DFT results

r²SCAN+rVV10 gives a-Si$_{0.57}$Mg$_{0.37}$B$_{0.06}$O$_{0.58}$N$_{0.68}$ (remark: a learned potential made the glass) a bond length (mean) of 1.850 Å and an energy of formation of -1.913 eV per atom.

r²SCAN with HSE06's shift gives a-(Al$_{2}$O$_{3}$)$_{0.341}$(HfO$_{2}$)$_{0.413}$(La$_{2}$O$_{3}$)$_{0.135}$(Sc$_{2}$O$_{3}$)$_{0.111}$ (remark: a learned potential made the glass) a theoretical optical gap E$_{opt}$ from Tauc extrapolation of 5.686 eV and a n (λ = 633 nm) of 1.937.

HSE06 hybrid DFT predicts that an Y-for-Hf substitution in a-O$_{45.45}$Hf$_{18.18}$Si$_{18.18}$N$_{18.18}$ (site average) (remark: this method failed its lab check in oxides; a learned potential made the glass) has a (0/-1) thermodynamic transition level above the valence band edge of 0.80 eV and a (0/-1) thermodynamic transition level below the conduction band edge of 3.58 eV.

r²SCAN+rVV10 predicts that a-Si$_{48}$Te$_{52}$ (at.%) (remark: a learned potential made the glass) has an average Born effective charge of Si of 1.01 e and an average Born effective charge of Te of -0.93 e.

r2SCAN meta-GGA predicts that a-As$_{5}$Se$_{19}$S$_{76}$ (at.%) (remark: a learned potential made the glass) has a static dielectric constant of 5.199.

r²SCAN+rVV10 gives amorphous Al58Si24Zr18 oxide (remark: a learned potential made the glass) a mass density of 3.444 g/cm3, an elastic modulus (E) of 125.981 GPa, a mean number of nearest neighbours around a cation of 4.762, a bond length (mean) of 1.855 Å and an energy of formation of -3.211 eV per atom.

r²SCAN+rVV10 predicts that a-(In$_{2}$O$_{3}$)$_{0.385}$(HfO$_{2}$)$_{0.462}$(Ga$_{2}$O$_{3}$)$_{0.154}$ (remark: a learned potential made the glass; this method failed its lab check; its conductivities tend to be low) has a harmonic Allen-Feldman heat conductivity at 300 K of 0.765 W/m-K and a thermal diffusivity coefficient at 300 K of 0.310 mm²/s.

r²SCAN+rVV10 predicts that a-Si$_{0.63}$Mg$_{0.37}$O$_{0.99}$N$_{0.43}$ (remark: a learned potential made the glass) has a minimum thermal conductivity κ$_{min}$ at 300 K from the Cahill model of 1.3 W/m-K, a high-temperature minimum thermal conductivity (Cahill model) of 1.7 W/m-K, a longitudinal speed of sound of 7.38 km s⁻¹ and a shear wave velocity of 4.18 km s⁻¹.

r²SCAN+rVV10 gives a-(Ta$_{2}$O$_{5}$)$_{0.384}$(Al$_{2}$O$_{3}$)$_{0.216}$(HfO$_{2}$)$_{0.4}$ (remark: a learned potential made the glass) a mass density of 7.19 g/cm3.

r²SCAN+rVV10 gives a-As$_{36}$Se$_{64}$ (at.%) (remark: a learned potential made the glass) a harmonic specific heat at 100 K of 0.226 J/(g K), a harmonic specific heat at 150 K of 0.268 J/(g K), a harmonic specific heat at 200 K of 0.289 J/(g K), a harmonic specific heat at 250 K of 0.300 J/(g K), a harmonic specific heat at 300 K of 0.306 J/(g K) and a harmonic specific heat at 400 K of 0.313 J/(g K).

r²SCAN+rVV10 gives a-In$_{2}$O$_{3}$–Ga$_{2}$O$_{3}$–ZnO (57.3 mol% In$_{2}$O$_{3}$, 24.5 mol% Ga$_{2}$O$_{3}$, 18.2 mol% ZnO) (remark: a learned potential made the glass) a high-frequency dielectric constant of 4.26 and a static dielectric constant of 14.8.

r²SCAN+rVV10 predicts that a-(Ta$_{2}$O$_{5}$)$_{0.53}$(Al$_{2}$O$_{3}$)$_{0.31}$(Nb$_{2}$O$_{5}$)$_{0.16}$ (remark: a learned potential made the glass) has a mass density of 6.008 g/cm3, an elastic modulus (E) of 91.995 GPa, a mean number of nearest neighbours around a cation of 5.258, a bond length (mean) of 1.921 Å and an energy of formation of -3.024 eV per atom.